Calculated properties

Task: estimate the harmonic transition-state theory on optB88-vdW//rev-vdW-DF2 result for N₂H₄(ads) → 2 NH₂(ads) on Ru(0001) with 11.8 preadsorbed F atoms per nm² (surface cell area 1.02 nm²) (remark: the same calculation in rev-vdW-DF2 missed its lab check on clean surfaces' barriers; any barrier to entering the layer is left out).
Answer: log10 of the reactive sticking probability at 300 °C, assuming no blocking by the layer 0.0